{"compound": "B₂CNi₂Y", "space_group": "I4/mmm, #139", "system": "r2SCAN structure", "method": "LAK", "resistivity–mean free path product for transport along a, constant-λ approximation [×10⁻¹⁶ Ω m²]": 9.44, "(ρ₀λ)_c, constant mean free path [×10⁻¹⁶ Ω m²]": 11.1, "ρ·λ (constant-MFP model, with ρ taken as 3/Tr σ) [×10⁻¹⁶ Ω m²]": 9.92}
{"compound": "Bi2Te3-type In₂Te₃", "system": "r2SCAN structure", "method": "DFT (PBEsol)", "remark": "without dispersion, so weakly bound layers or chains may lie too far apart", "resistivity–mean free path product for transport along a, constant-λ approximation [×10⁻¹⁶ Ω m²]": 65.5, "(ρ₀λ)_c, constant mean free path [×10⁻¹⁶ Ω m²]": 30.4, "ρ·λ (constant-MFP model, with ρ taken as 3/Tr σ) [×10⁻¹⁶ Ω m²]": 47.3}
{"compound": "SrAu2Ge2", "space_group": "I4/mmm", "system": "r2SCAN structure", "method": "DFT (r2SCAN)", "resistivity–mean free path product for transport along a, constant-λ approximation [×10⁻¹⁶ Ω m²]": 17.1, "(ρ₀λ)_c, constant mean free path [×10⁻¹⁶ Ω m²]": 10.9, "ρ·λ (constant-MFP model, with ρ taken as 3/Tr σ) [×10⁻¹⁶ Ω m²]": 14.4}
{"compound": "RhTi₂", "space_group": "I4/mmm, #139", "method": "r2SCAN+SOC", "remark": "not checked against measurements", "resistivity–mean free path product for transport along a, constant-λ approximation [×10⁻¹⁶ Ω m²]": 12.9, "(ρ₀λ)_c, constant mean free path [×10⁻¹⁶ Ω m²]": 22.2, "directionally averaged resistivity–mean free path product, constant-λ approximation [×10⁻¹⁶ Ω m²]": 15.0}